Simulation summary

When tungsten atoms randomly occupying ruthenium lattice sites in Ru (P6₃/mmc) (3.1 per 100 lattice sites) is calculated with GGA-PBEsol, the shortest distance from W to the nearest W is 2.70 Å, the shortest distance from W to the nearest Ru is 2.60 Å and the shortest distance from Ru to the nearest Ru is 2.60 Å.